compound & symmetry & case & method & result \\
\hline
HfTcFeSb & F-43m & 121Sb Mössbauer spectrum & r2SCAN & δ(Sb) relative to InSb 4.06 mm/s; Sb quadrupole coupling constant 0.00 mm/s \\
Ba1 In1 Sb1 & Pnma, No. 62 & Mössbauer signal from 121Sb nuclei & r²SCAN+rVV10 & δ(Sb) relative to InSb 0.57 mm/s; Sb quadrupole coupling constant -12.34 mm/s; zz component of the Sb electric-field-gradient tensor in its principal axis system 28.1 ×10²¹ V/m²; (V$_{xx}$ − V$_{yy}$)/V$_{zz}$ at the Sb site 0.42 \\
As2 Hf3 Ni4 Sb2 & I$\bar{4}$2m, No. 121 & Mössbauer signal from 121Sb nuclei & r2SCAN & δ(Sb) relative to InSb 2.43 mm/s; Sb quadrupole coupling constant 4.30 mm/s; zz component of the Sb electric-field-gradient tensor in its principal axis system -9.80 ×10²¹ V/m²; (V$_{xx}$ − V$_{yy}$)/V$_{zz}$ at the Sb site 0.55 \\
Cu1 Hf5 Sb3 & P6$_{3}$/mcm, No. 193 & Mössbauer signal from 121Sb nuclei & r2SCAN & δ(Sb) relative to InSb 2.19 mm/s; Sb quadrupole coupling constant 1.66 mm/s; zz component of the Sb electric-field-gradient tensor in its principal axis system -3.78 ×10²¹ V/m²; (V$_{xx}$ − V$_{yy}$)/V$_{zz}$ at the Sb site 0.90 \\
HfZr2Sb2 & P4/mbm & 121Sb Mössbauer spectrum & r2SCAN & δ(Sb) relative to InSb 2.01 mm/s; Sb quadrupole coupling constant -2.75 mm/s; zz component of the Sb electric-field-gradient tensor in its principal axis system 6.27 ×10²¹ V/m²; (V$_{xx}$ − V$_{yy}$)/V$_{zz}$ at the Sb site 0.31 \\
Cl1 Eu1 O4 Sb2 & P4/mmm, No. 123 & Mössbauer signal from 121Sb nuclei & r2SCAN & δ(Sb) relative to InSb -6.65 mm/s; Sb quadrupole coupling constant 7.65 mm/s; zz component of the Sb electric-field-gradient tensor in its principal axis system -17.5 ×10²¹ V/m²; (V$_{xx}$ − V$_{yy}$)/V$_{zz}$ at the Sb site 0.00 \\
Ba3MnSb2O9 & P-3m1 & 121Sb Mössbauer spectrum & r2SCAN & δ(Sb) relative to InSb 6.92 mm/s; Sb quadrupole coupling constant -2.20 mm/s; zz component of the Sb electric-field-gradient tensor in its principal axis system 5.02 ×10²¹ V/m²; (V$_{xx}$ − V$_{yy}$)/V$_{zz}$ at the Sb site 0.02 \\
La5 Ru2 Sb1 & I4/mcm, No. 140 & Mössbauer signal from 121Sb nuclei & r2SCAN & δ(Sb) relative to InSb 1.36 mm/s; Sb quadrupole coupling constant 0.40 mm/s; zz component of the Sb electric-field-gradient tensor in its principal axis system -0.92 ×10²¹ V/m²; (V$_{xx}$ − V$_{yy}$)/V$_{zz}$ at the Sb site 0.00 \\
RaGa2Sb2O7 & R32 & 121Sb Mössbauer spectrum & r2SCAN & δ(Sb) relative to InSb -1.60 mm/s; Sb quadrupole coupling constant 14.90 mm/s; zz component of the Sb electric-field-gradient tensor in its principal axis system -34.0 ×10²¹ V/m²; (V$_{xx}$ − V$_{yy}$)/V$_{zz}$ at the Sb site 0.00 \\
Li2 Na1 Sb2 Y1 & P$\bar{3}$m1, No. 164 & Mössbauer signal from 121Sb nuclei & r2SCAN & δ(Sb) relative to InSb 1.76 mm/s; Sb quadrupole coupling constant -0.52 mm/s; zz component of the Sb electric-field-gradient tensor in its principal axis system 1.18 ×10²¹ V/m²; (V$_{xx}$ − V$_{yy}$)/V$_{zz}$ at the Sb site 0.00 \\
Ca6Sb2PS & P21/c & 121Sb Mössbauer spectrum & r²SCAN+rVV10 & δ(Sb) relative to InSb 1.37 mm/s; Sb quadrupole coupling constant 2.73 mm/s; zz component of the Sb electric-field-gradient tensor in its principal axis system -6.22 ×10²¹ V/m²; (V$_{xx}$ − V$_{yy}$)/V$_{zz}$ at the Sb site 0.52 \\
Ge2 In1 Sb1 Te5 & P3m1, No. 156 & Mössbauer signal from 121Sb nuclei & r²SCAN+rVV10 & δ(Sb) relative to InSb -5.87 mm/s; Sb quadrupole coupling constant -0.99 mm/s; zz component of the Sb electric-field-gradient tensor in its principal axis system 2.25 ×10²¹ V/m²; (V$_{xx}$ − V$_{yy}$)/V$_{zz}$ at the Sb site 0.00 \\
Ca1 La2 N1 Sb1 & P4/mmm, No. 123 & Mössbauer signal from 121Sb nuclei & r²SCAN+rVV10 & δ(Sb) relative to InSb 1.64 mm/s; Sb quadrupole coupling constant 2.83 mm/s; zz component of the Sb electric-field-gradient tensor in its principal axis system -6.45 ×10²¹ V/m²; (V$_{xx}$ − V$_{yy}$)/V$_{zz}$ at the Sb site 0.00 \\
Sb2 Si1 Ti6 & P$\bar{6}$2m, No. 189 & Mössbauer signal from 121Sb nuclei & r2SCAN & δ(Sb) relative to InSb 2.25 mm/s; Sb quadrupole coupling constant -1.87 mm/s; zz component of the Sb electric-field-gradient tensor in its principal axis system 4.27 ×10²¹ V/m²; (V$_{xx}$ − V$_{yy}$)/V$_{zz}$ at the Sb site 0.00 \\
K3 O6 Sb2 Tm1 & P$\bar{3}$m1, No. 164 & Mössbauer signal from 121Sb nuclei & r2SCAN & δ(Sb) relative to InSb 0.67 mm/s; Sb quadrupole coupling constant 13.91 mm/s; zz component of the Sb electric-field-gradient tensor in its principal axis system -31.7 ×10²¹ V/m²; (V$_{xx}$ − V$_{yy}$)/V$_{zz}$ at the Sb site 0.00 \\
Al1 Cd1 Cs1 Sb2 & Cmme, No. 67 & Mössbauer signal from 121Sb nuclei & r²SCAN+rVV10 & δ(Sb) relative to InSb 0.01 mm/s; Sb quadrupole coupling constant -4.97 mm/s; zz component of the Sb electric-field-gradient tensor in its principal axis system 11.3 ×10²¹ V/m²; (V$_{xx}$ − V$_{yy}$)/V$_{zz}$ at the Sb site 0.09 \\
Ga1 Li1 Rb2 Sb2 & Ibam, No. 72 & Mössbauer signal from 121Sb nuclei & r²SCAN+rVV10 & δ(Sb) relative to InSb 0.73 mm/s; Sb quadrupole coupling constant 9.59 mm/s; zz component of the Sb electric-field-gradient tensor in its principal axis system -21.9 ×10²¹ V/m²; (V$_{xx}$ − V$_{yy}$)/V$_{zz}$ at the Sb site 0.21 \\
Al1 Sb2 Zr5 & I4/mcm, No. 140 & Mössbauer signal from 121Sb nuclei & r2SCAN & δ(Sb) relative to InSb 2.20 mm/s; Sb quadrupole coupling constant -5.24 mm/s; zz component of the Sb electric-field-gradient tensor in its principal axis system 12.0 ×10²¹ V/m²; (V$_{xx}$ − V$_{yy}$)/V$_{zz}$ at the Sb site 0.93 \\
Cs4KCuSb2 & R-3m & 121Sb Mössbauer spectrum & r²SCAN+rVV10 & δ(Sb) relative to InSb 0.93 mm/s; Sb quadrupole coupling constant 0.00 mm/s \\
Ba2 Sb1 Sn3 & Fmmm, No. 69 & Mössbauer signal from 121Sb nuclei & r2SCAN & δ(Sb) relative to InSb -1.85 mm/s; Sb quadrupole coupling constant 11.01 mm/s; zz component of the Sb electric-field-gradient tensor in its principal axis system -25.1 ×10²¹ V/m²; (V$_{xx}$ − V$_{yy}$)/V$_{zz}$ at the Sb site 0.05 \\
Ba2 Ge1 Pt6 Sb1 & R$\bar{3}$m, No. 166 & Mössbauer signal from 121Sb nuclei & r2SCAN & δ(Sb) relative to InSb 3.58 mm/s; Sb quadrupole coupling constant -1.28 mm/s; zz component of the Sb electric-field-gradient tensor in its principal axis system 2.91 ×10²¹ V/m²; (V$_{xx}$ − V$_{yy}$)/V$_{zz}$ at the Sb site 0.00 \\
Ba1 Cu2 La1 Sb2 & P$\bar{3}$m1, No. 164 & Mössbauer signal from 121Sb nuclei & r²SCAN+rVV10 & δ(Sb) relative to InSb 1.89 mm/s; Sb quadrupole coupling constant 3.04 mm/s; zz component of the Sb electric-field-gradient tensor in its principal axis system -6.94 ×10²¹ V/m²; (V$_{xx}$ − V$_{yy}$)/V$_{zz}$ at the Sb site 0.00 \\
C1 N1 Sb1 Zr3 & P$\bar{3}$m1, No. 164 & Mössbauer signal from 121Sb nuclei & r2SCAN & δ(Sb) relative to InSb 0.33 mm/s; Sb quadrupole coupling constant 8.52 mm/s; zz component of the Sb electric-field-gradient tensor in its principal axis system -19.4 ×10²¹ V/m²; (V$_{xx}$ − V$_{yy}$)/V$_{zz}$ at the Sb site 0.00 \\
Ag5MgSbO6 & P-31c & 121Sb Mössbauer spectrum & r2SCAN & δ(Sb) relative to InSb 7.19 mm/s; Sb quadrupole coupling constant -0.20 mm/s; zz component of the Sb electric-field-gradient tensor in its principal axis system 0.45 ×10²¹ V/m²; (V$_{xx}$ − V$_{yy}$)/V$_{zz}$ at the Sb site 0.00 \\